DFT results

trigonal CaHf8S16 (P-3m1) / r²SCAN+rVV10 / plasma frequency 2.31 eV / rms Fermi velocity 3.68 ×10⁵ m/s / resistivity times mean free path 35.1 ×10⁻¹⁶ Ω m² / lowest plasma frequency 0.15 eV / highest plasma frequency 2.83 eV / resistivity times mean free path along best axis 23.4 ×10⁻¹⁶ Ω m²
Ti3Ru4Al (Pmmm) / DFT-r2SCAN / plasma frequency 4.23 eV / rms Fermi velocity 5.85 ×10⁵ m/s / resistivity times mean free path 16.9 ×10⁻¹⁶ Ω m² / lowest plasma frequency 3.38 eV / highest plasma frequency 5.12 eV / resistivity times mean free path along best axis 12.2 ×10⁻¹⁶ Ω m²
In5I6 (C2/m) / r²SCAN+rVV10 / plasma frequency 2.01 eV / rms Fermi velocity 4.19 ×10⁵ m/s / resistivity times mean free path 53.3 ×10⁻¹⁶ Ω m² / lowest plasma frequency 1.29 eV / highest plasma frequency 2.47 eV / resistivity times mean free path along best axis 37.5 ×10⁻¹⁶ Ω m²
monoclinic HgV4O10 (C2/m) / r²SCAN+U / plasma frequency 1.20 eV / rms Fermi velocity 3.09 ×10⁵ m/s / resistivity times mean free path 105 ×10⁻¹⁶ Ω m² / lowest plasma frequency 0.02 eV / highest plasma frequency 2.08 eV / resistivity times mean free path along best axis 35.0 ×10⁻¹⁶ Ω m²
BaRuZn2Ga (P4/mmm) / DFT-r2SCAN / plasma frequency 3.96 eV / rms Fermi velocity 6.21 ×10⁵ m/s / resistivity times mean free path 21.8 ×10⁻¹⁶ Ω m² / lowest plasma frequency 3.59 eV / highest plasma frequency 4.60 eV / resistivity times mean free path along best axis 15.7 ×10⁻¹⁶ Ω m²
tetragonal CaIr2Ga2 (I4/mmm) / DFT-r2SCAN / plasma frequency 4.74 eV / rms Fermi velocity 7.25 ×10⁵ m/s / resistivity times mean free path 16.2 ×10⁻¹⁶ Ω m² / lowest plasma frequency 4.41 eV / highest plasma frequency 5.34 eV / resistivity times mean free path along best axis 12.6 ×10⁻¹⁶ Ω m²
orthorhombic Sr4Al5Ge6 (Cmc2_1) / DFT-r2SCAN / plasma frequency 2.40 eV / rms Fermi velocity 4.64 ×10⁵ m/s / resistivity times mean free path 44.5 ×10⁻¹⁶ Ω m² / lowest plasma frequency 1.45 eV / highest plasma frequency 3.60 eV / resistivity times mean free path along best axis 23.4 ×10⁻¹⁶ Ω m²
Sc2ZrP2 (P4/mbm) / DFT-r2SCAN / plasma frequency 2.55 eV / rms Fermi velocity 2.68 ×10⁵ m/s / resistivity times mean free path 22.4 ×10⁻¹⁶ Ω m² / lowest plasma frequency 2.25 eV / highest plasma frequency 3.06 eV / resistivity times mean free path along best axis 15.8 ×10⁻¹⁶ Ω m²
Ta5VRu6 (Immm) / DFT-r2SCAN / plasma frequency 3.22 eV / rms Fermi velocity 3.23 ×10⁵ m/s / resistivity times mean free path 17.4 ×10⁻¹⁶ Ω m² / lowest plasma frequency 2.91 eV / highest plasma frequency 3.50 eV / resistivity times mean free path along best axis 12.3 ×10⁻¹⁶ Ω m²
hexagonal V4InGeN2 (P-6m2) / DFT-r2SCAN / plasma frequency 2.74 eV / rms Fermi velocity 2.91 ×10⁵ m/s / resistivity times mean free path 20.3 ×10⁻¹⁶ Ω m² / lowest plasma frequency 1.65 eV / highest plasma frequency 3.15 eV / resistivity times mean free path along best axis 15.2 ×10⁻¹⁶ Ω m²
orthorhombic AgAu3Sn2 (Cmcm) / DFT-r2SCAN / plasma frequency 5.65 eV / rms Fermi velocity 8.86 ×10⁵ m/s / resistivity times mean free path 14.7 ×10⁻¹⁶ Ω m² / lowest plasma frequency 5.31 eV / highest plasma frequency 5.96 eV / resistivity times mean free path along best axis 12.6 ×10⁻¹⁶ Ω m²
orthorhombic YZr2As3 (Immm) / DFT-r2SCAN / plasma frequency 4.87 eV / rms Fermi velocity 7.25 ×10⁵ m/s / resistivity times mean free path 15.5 ×10⁻¹⁶ Ω m² / lowest plasma frequency 4.48 eV / highest plasma frequency 5.18 eV / resistivity times mean free path along best axis 13.7 ×10⁻¹⁶ Ω m²